{"formula": "LaTa3O9", "sg": "No. 12", "case": "Ta_{i} defect", "xc": "HSE06", "transition level ε(+5/+4) measured from the VBM [eV]": 3.21, "transition level ε(+5/+4) measured down from the CBM [eV]": 0.59}
{"formula": "LiCl·H2O", "sg": "Cmcm", "case": "Cl vacancy", "xc": "DD-RSH-CAM", "transition level ε(+1/-1) measured from the VBM [eV]": 6.14, "transition level ε(+1/-1) measured down from the CBM [eV]": 3.11}
{"formula": "chromic anhydride", "sg": "No. 40", "case": "Cl_{O} defect, Wyckoff position 4b at (0.25, 0.28, 0.13)", "xc": "r2SCAN+rVV10 with HSE06 band edges", "transition level ε(+1/0) measured from the VBM [eV]": 1.72, "transition level ε(+1/0) measured down from the CBM [eV]": 1.69}
{"formula": "Al17O21N3", "sg": "No. 1", "case": "Al_{N} defect, crystallographic site 1a located at 0.48, 0.24, 0.51", "xc": "HSE06", "transition level ε(0/-1) measured from the VBM [eV]": 5.20, "transition level ε(0/-1) measured down from the CBM [eV]": 0.67, "transition level ε(-1/-2) measured from the VBM [eV]": 5.28, "transition level ε(-1/-2) measured down from the CBM [eV]": 0.59}